Simulation summary

formula & symmetry & theory & result \\
\hline
orthorhombic PtGeO$_{4}$ & Cmmm, #65 & HSE & calculated least direct gap 1.25 eV; calculated band gap with spin-orbit coupling 1.55 eV; calculated least direct gap with spin-orbit coupling 1.55 eV \\
orthorhombic Y$_{3}$MgGa & Cmcm, #63 & r²SCAN & plasma frequency 1.46 eV; rms Fermi velocity 1.95 ×10⁵ m/s; resistivity times mean free path 49.3 ×10⁻¹⁶ Ω m²; lowest plasma frequency 1.22 eV; highest plasma frequency 1.84 eV; resistivity times mean free path along best axis 34.2 ×10⁻¹⁶ Ω m² \\
CaC2-type YbC$_{2}$ & - & r²SCAN & absorption of a small sphere in water (400 to 700 nm) 31 μm²/μm³; absorption of a small sphere in water (700 to 1350 nm) 13 μm²/μm³ \\
rhombohedral YbPb$_{2}$P$_{2}$ & R$\bar{3}$m, #166 & r2SCAN+rVV10 & field gradient Vzz (Pb) -11.5 ×10²¹ V/m²; field gradient's asymmetry (Pb) 0.00; field gradient Vzz (P) -1.11 ×10²¹ V/m²; field gradient's asymmetry (P) 0.00 \\
tetragonal CrRh$_{6}$Pd & P4/mmm, #123 & r²SCAN & elastic constant (C11) 365 GPa; elastic constant (C12) 180 GPa; elastic constant (C13) 171 GPa; elastic constant (C33) 372 GPa; elastic constant (C44) 165 GPa; elastic constant (C66) 179 GPa \\
cubic Nb$_{6}$AlTe & Pm$\bar{3}$, #200 & r²SCAN & elastic constant (C11) 274 GPa; elastic constant (C12) 121 GPa; elastic constant (C44) 64.8 GPa \\
TlH2PO4 & P-1 & r²SCAN & electron density of states mass 1.6 m_e; effective density of conduction states at 300 K 5.2e+19 per cm³; distance to the next conduction band 0.04 eV; hole mass 2.6 m_e; hole density of states mass 3.8 m_e; effective density of valence states at 300 K 1.9e+20 per cm³ \\
tetragonal RaAl$_{4}$ & I4/mmm, #139 & r²SCAN & mean Bader basin volume (Ra) 30.0 Å³; mean Bader basin volume (Al) 23.4 Å³ \\
tetragonal Pt$_{7}$GaGe$_{2}$ & I4/mmm, #139 & r²SCAN & states at the Fermi level 0.41 per eV per atom \\
triclinic CdNi(TeO$_{3}$)$_{2}$ & P1, #1 & r2SCAN+U & distance to the next valence band of its spin 0.26 eV \\
monoclinic Tl$_{2}$NiCo$_{3}$F$_{12}$ & C2/m, #12 & r2SCAN+U & net moment 0.2 μB/atom \\
triclinic CoAs$_{2}$Te$_{2}$O$_{10}$ & P$\bar{1}$, #2 & r2SCAN+U & mean Bader charge (Co) 1.48 e; mean Bader charge (As) 2.86 e; mean Bader charge (Te) 2.50 e; mean Bader charge (O) -1.22 e \\